Calculated properties

HSE06 hybrid DFT run on Zr₂Sn₂S₃Se₅ (P3m1, No. 156), Te_Se (site 2 of 5), sublattice concentration 1/20 (remark: doubtful: it includes the strain energy of another functional's geometry) finished: energy of substitution = 0.80 eV
DFT-LDA run on hexagonal yttrium indate (P6₃cm, No. 185), Sb_In, sublattice concentration 1/6 (remark: doubtful: it includes the strain energy of another functional's geometry) finished: energy of substitution = 2.09 eV
r2SCAN+SOC run on MgRh2PtB (P4/mmm), Ga substituting for B, 1 in 8 (remark: doubtful: it includes the strain energy of another functional's geometry) finished: energy of substitution = 1.61 eV
r2SCAN meta-GGA run on In₃GaP₄ (P-4m2, No. 115), Pb_Ga, sublattice concentration 1/4 finished: energy of substitution = 1.69 eV
DFT (PBEsol) run on Cr₂₃C₆ (Fm-3m, No. 225), Pb_Cr (4-fold site), sublattice concentration 1/23 finished: energy of substitution = 2.19 eV
HSE06 hybrid DFT run on In₃NP₂ (Cm, No. 8), As_N (site 2 of 2), sublattice concentration 1/6 finished: energy of substitution = -1.30 eV
PET-MAD-S 1.6 (machine-learned potential) run on CaCu₂As₂ (P-3m1, No. 164), Si_As, sublattice concentration 1/18 finished: energy of substitution = 1.12 eV
SOGGA run on fluorite-type PtAl2 (Fm-3m), Si substituting for Pt, 1 in 8 (remark: doubtful: it includes the strain energy of another functional's geometry) finished: energy of substitution = 1.63 eV
SCAN+rVV10 run on chalcopyrite cadmium silicon diphosphide, Mn_Si, sublattice concentration 1/10 (remark: doubtful: it includes the strain energy of another functional's geometry) finished: energy of substitution = 1.18 eV
r2SCAN meta-GGA run on φ-AgIn2 (I4/mcm), Cu substituting for Ag, 1 in 8 finished: energy of substitution = 0.14 eV
r2SCAN meta-GGA run on Sb₄Te₃ (R-3m, No. 166), Ag_Sb (3-fold site), sublattice concentration 1/16 (remark: doubtful: it includes the strain energy of another functional's geometry) finished: energy of substitution = 1.08 eV
r2SCAN meta-GGA run on LaYSbO₂ (I4mm, No. 107), C_O, sublattice concentration 1/10 finished: energy of substitution = 9.12 eV